{"compound": "Ta5Si3", "space_group": "Fmmm", "system": "substitutional Pt impurity at the Si site (PtSi) (10-fold site), on 1 of 12 sublattice sites", "method": "HSE06", "remark": "doubtful: it includes the strain energy of another functional's geometry", "substitution energy E_sub [eV]": 0.09}